Simulation summary

1. paraelectric LiNbO3 (R-3c), at 16 GPa: GLLB-SC calculated smallest direct gap 5.271 eV [experiment: LiNbO3 (R3c) at ambient pressure: smallest direct gap 3.9 eV (single crystal, 298 K, direct transition)]
2. Zn2PBr (R3m), +3.38% shear strain between [11-20] and [1-100]: r2SCAN+D4 calculated smallest direct gap 0.154 eV
3. Mg2Cd4S3Se3 (P3m1), on the lattice of Mg2Zn4S3Se3: DFT-PBEsol calculated smallest direct gap 1.229 eV
4. SiSn (Cm, No. 8): rSCAN (remark: doubtful: the gap is so narrow that the bands may be crossed or inverted) calculated smallest direct gap 0.192 eV
5. 14H-SiC: GFN1-xTB (tight binding) calculated smallest direct gap 2.874 eV [experiment: SiC (cubic, F-43m): smallest direct gap 6.0 eV (300 K)]
6. SnZn2GeO6 (R3, No. 146): revPBE calculated smallest direct gap 1.217 eV
7. AlSb (F-43m, No. 216), -3.6% biaxial strain in the (001) plane: GW (G₀W₀@PBE) calculated smallest direct gap 2.186 eV [experiment: unstrained AlSb (sphalerite, F-43m): smallest direct gap 2.38 eV]
8. K2ClBr (P4/mmm, No. 123): GW (G₀W₀@PBE) calculated smallest direct gap 7.260 eV
9. SiZrO4 (I-4m2), -1.2% biaxial strain in the (001) plane: DFT (LDA) calculated smallest direct gap 3.345 eV
10. LiNbO3-type SnZnO3: B3LYP calculated smallest direct gap 3.341 eV [experiment: band gap 3.4 eV]
11. Ga7BP8 (Pm, No. 6): GLLB-SC calculated smallest direct gap 1.753 eV
12. Ta2LiNaO4 (P-3m1, No. 164), +1.6% biaxial strain in the (0001) plane: GW (G₀W₀@PBE) calculated smallest direct gap 1.962 eV